DFT results

When PtV2S6 (platinum vanadium sulfide) [C2/m, #12] (pressure: 1.5 GPa) is calculated with HSE12s, the density of states within about 0.2 eV of the Fermi level is 0.134 states/eV per atom.

We ran LAK on ThCuNO [P4/nmm, #129] and found that its mean electron mass is 0.37 m_e.

We ran WC on intermetallic Co7Cu [Fm-3m, #225] and found that its density of states within about 0.2 eV of the Fermi level is 1.139 states/eV per atom, its spin polarisation near the Fermi level is -72.99 % and its largest spin moment on one atom is 1.615 μB.

When ordered Zr2.5Ti1.5CoAg3 [I4mm, #107] (pressure: 10 GPa) is calculated with r2SCAN, the computed band gap is 0.0 eV.

When intermetallic Sc4RuCo [P4/mmm, #123] is calculated with MACE-MPA-0 (machine-learned potential), the volume is 20 Å³/atom.

We ran MS-PBEl on ordered In0.4Al0.6As0.2Sb0.8 [R3m, #160] (remark: doubtful: the gap is so narrow that the bands may be crossed or inverted) and found that its computed band gap is 0.1 eV.

We ran HSE06 on Co2Ge [Pnma] (spins ferromagnetic) (remark: doubtful: it includes the strain energy of another functional's geometry) and found that its energy of formation is 0.0 eV/atom.

We ran CHGNet 0.3.0 (machine-learned potential) on InTa3Bi5 [P6/mmm] (-1% biaxial strain in the (10-10) plane) and found that its volume is 29 Å³/atom.

We ran HSE06 on P3Cl14Br [I4/m] (-2% uniaxial strain along [110]) and found that its computed smallest direct gap is 2.893 eV.

We ran HISS on Si4CSn2Ge [P1, #1] (33% unlike-species pairs, Cm ordering) (remark: doubtful: it includes the strain energy of another functional's geometry) and found that its energy relative to the Cm order with 100% unlike pairs is 18.55 meV/atom.

When C4H8N2Se4 [C2/m, #12] is calculated with r²SCAN+D3(BJ), the volume is 15 Å³/atom.

When Ni2AuCuSn4 [P312] is calculated with HSE06 (remark: doubtful: it includes the strain energy of another functional's geometry), the energy of formation is -0.2 eV/atom.

When ordered AgCd0.5Zn1.5GaS4 [P1, #1] (uniaxial strain ε = -3% along [010]) is calculated with r2SCAN, the volume is 21 Å³/atom.

We ran HSE06 on Bi2SO5 [P1, #1] (pressure: 7.5 GPa) and found that its computed band gap is 3.1 eV.

When W3Si2 (tungsten silicide) [P4/mbm, #127] (-1% (001) biaxial strain) is calculated with HISS+SOC, the energy relative to the unstrained cell is 3.281 meV/atom and the mean in-plane stress, positive in tension is -3.831 GPa.

We ran r²SCAN+D3(BJ) on La3InTe6 (lanthanum indium telluride) [R3m, #160] and found that its hole mass (harmonic mean over directions) is 1.030 m_e.

We ran PBEsol on CaIn2S4 (calcium indium sulfide) [I422, #97] and found that its mean electron mass is 0.27 m_e.

When intermetallic V7Ru [I4/mmm, #139] (uniaxial strain ε = -1.5% along [001]) is calculated with r²SCAN+rVV10, the density of states within about 0.2 eV of the Fermi level is 1.042 states/eV per atom, the energy relative to the unstrained cell is 2.170 meV/atom and the uniaxial stress, positive in tension is -3.474 GPa.

We ran PET-OMat-S (machine-learned potential) on Pb2Ti4O9F2 [C2/m, #12] and found that its volume is 13 Å³/atom.

When MgCd2Sn2Se5 [R3m] (R3m order with 30% unlike pairs) is calculated with PET-OMAD-S (machine-learned potential), the shear modulus (Hill average) is 24.58 GPa, the Young's modulus (Hill average) is 64.68 GPa, the elastic constant C11 is 87.91 GPa, the elastic constant C12 is 37.65 GPa, the elastic constant C13 is 46.81 GPa and the elastic constant C33 is 88.89 GPa.

When ordered Rb0.5K0.5O3 [C2/m, #12] is calculated with r2SCAN, the volume is 17 Å³/atom.

When intermetallic MnAl [P4/mmm, #123] (uniaxial strain ε = +1.5% along [110]) is calculated with BLYP, the density of states within about 0.2 eV of the Fermi level is 0.541 states/eV per atom, the mean Fermi velocity is 4.616 10⁵ m/s, the spin polarisation near the Fermi level is -41.20 % and the largest spin moment on one atom is 2.205 μB. As measured, unstrained MnAl (τ, P4/mmm) has an ordered moment of 1.94 μB (for Mn).

When CuNCO [Cm, #8] (uniaxially strained by +3.6% along [010], zero transverse strain) is calculated with r²SCAN+rVV10 (remark: doubtful), the hole mass (harmonic mean over directions) is 3.191 m_e.

We ran r²SCAN+rVV10 on intermetallic Au4AgGa [Cmmm, #65] and found that its density of states within about 0.2 eV of the Fermi level is 0.260 states/eV per atom.